Calculated properties

Within ωB97M-V//ωB97X-D3(BJ), the gas-phase dissociation GaMe(dmae)⁻ → Ga(dmae) + CH3⁻ (dmae: 2-dimethylaminoethoxo) (remark: not checked against measurements) is found to have a 0 K dissociation energy of 1.90 eV.
Within ωB97M-V//ωB97X-D3(BJ), the gas-phase fragmentation of RuF(OH)⁺ to F⁺ and neutral Ru(OH) (remark: not checked against measurements; a ground state's spin is unsure) is found to have a 0 K dissociation energy of 13.01 eV.
Within ωB97M-V//ωB97X-D3(BJ), the gas-phase dissociation Ru(allyl)Cl(CO)3⁺ → Ru(allyl)Cl(CO)2 + CO⁺ (remark: not checked against measurements) is found to have a 0 K dissociation energy of 7.25 eV.
the gas-phase dissociation Zr(SH)4⁻ → Zr(SH)3⁻ (rearranged) + SH was studied in ωB97M-V//ωB97X-D3(BJ) (remark: not checked against measurements), where its 0 K dissociation energy equals 2.18 eV.
the gas-phase dissociation MoCp(allyl)⁻ → MoCp⁻ + allyl was studied in ωB97M-V//ωB97X-D3(BJ) (remark: not checked against measurements; a ground state's spin is unsure), where its 0 K dissociation energy equals 3.49 eV.
the gas-phase dissociation BMe2(OH2)⁺ → BMe(OH2) + CH3⁺ was studied in ωB97M-V//ωB97X-D3(BJ) (remark: not checked against measurements; a ligand is only loosely held, with no true bond), where its 0 K dissociation energy equals 8.38 eV.
Within ωB97M-V//ωB97X-D3(BJ), the gas-phase dissociation i-C3F7I⁻ → CF3CFI + CF3⁻ (parent molecule: heptafluoro-2-iodopropane) (remark: not checked against measurements) is found to have a 0 K dissociation energy of 3.76 eV.
Within ωB97M-V//ωB97X-D3(BJ), the gas-phase dissociation GaMe2Br⁻ → GaMeBr⁻ + CH3 (remark: not checked against measurements) is found to have a 0 K dissociation energy of 1.67 eV.
the gas-phase dissociation ZrCpBr⁺ → ZrBr⁺ + Cp was studied in ωB97M-V//ωB97X-D3(BJ) (remark: not checked against measurements), where its 0 K dissociation energy equals 5.26 eV.
Within ωB97M-V//ωB97X-D3(BJ), O atom loss from gas-phase SnOCl⁻ to give SnCl⁻ (remark: not checked against measurements) is found to have a 0 K dissociation energy of 5.23 eV.
the gas-phase dissociation SiH3(SH)⁺ → SiH2(SH) + H⁺ was studied in ωB97M-V//ωB97X-D3(BJ) (remark: not checked against measurements), where its 0 K dissociation energy equals 7.63 eV.
the gas-phase dissociation Ru(allyl)I⁻ → RuI⁻ + allyl was studied in ωB97M-V//ωB97X-D3(BJ) (remark: not checked against measurements), where its 0 K dissociation energy equals 3.41 eV.
the gas-phase dissociation ZnH(NEt2)⁻ → Zn(NEt2)⁻ + H was studied in ωB97M-V//ωB97X-D3(BJ) (remark: not checked against measurements; the ion is at best metastable), where its 0 K dissociation energy equals 1.83 eV.
Within ωB97M-V//ωB97X-D3(BJ), the gas-phase dissociation Zn(NHtBu)⁺ → Zn⁺ + NHtBu (remark: not checked against measurements; the ion is at best metastable) is found to have a 0 K dissociation energy of 2.77 eV.
Within ωB97M-V//ωB97X-D3(BJ), Cl atom loss from gas-phase IrF₂Cl₂⁻ to give IrF₂Cl⁻ (remark: not checked against measurements; a ground state's spin is unsure) is found to have a 0 K dissociation energy of 3.86 eV.
the gas-phase dissociation GeEt⁺ → Ge⁺ + C2H5 was studied in ωB97M-V//ωB97X-D3(BJ) (remark: not checked against measurements), where its 0 K dissociation energy equals 3.33 eV.